First-principles data

PBE gives B20 CoSi [P213] (+1.5% biaxial strain in the (111) plane, other dimensions held) a strain energy of 7.290 meV/atom and a mean biaxial stress (tension positive) of 7.130 GPa.
TPSS gives hcp Fe [P63/mmc] (remark: doubtful) a D(E) averaged from about 0.2 eV below to about 0.2 eV above EF of 1.233 states/eV per atom and an average vF of 3.560 10⁵ m/s.
HSE06@PBE gives ordered W0.5Mo0.5SeTe [P-6m2] (-1% uniaxial strain along [11-20]) a calculated smallest direct gap of 1.368 eV.
CHGNet 0.3.0 (machine-learned potential) predicts that a freestanding sheet of WTe2 (+1.6% uniaxial strain in its plane, at right angles to a shortest lattice vector, other dimensions held) has a minimum optical phonon frequency ω_min at the Γ point (imaginary modes negative) of 81.33 cm^-1.